| formula | symmetry | functional | result |
|---|---|---|---|
| La2Be2GeAs | P63mc | r²SCAN | shear modulus G 71 GPa; elastic modulus 167 GPa |
| Ga₂YLaO₆ | Pmn2₁ | r²SCAN | calculated minimum direct energy gap 4.63 eV |
| Sr₆O₁₄ | P2₁/m | r²SCAN | magnetic moment 0.03 μB/atom |
| CuIrTi₆ | Pm3̄ | r²SCAN | maximum atomic magnetic moment μ_max 0.34 μB; magnetic polarization J 0.00 T; absolute value of the spin polarization at E_F 0.00 %; energetic preference for ferromagnetism over the lowest-lying alternative ordering -6 meV per magnetic atom |